DFT results

## GaTi2C MAX phase (space group P63/mmc), (10-11)-oriented surface, outermost layer half a plane of C, subsurface Ga
r²SCAN results
work function: 4.24 eV

## Bi2SnBa7O2 (space group I4/mmm), (101)-oriented surface, outermost layer BaO, subsurface Ba
r2SCAN+rVV10 results
work function: 1.98 eV

## ScLaSi (space group I4/mmm), (101)-oriented surface, outermost layer half a plane of Sc, subsurface La
r²SCAN results
work function: 2.67 eV

## IrRu2V (space group P1), (001)-oriented surface, outermost layer RuIr, subsurface VIr
r²SCAN results
work function: 4.90 eV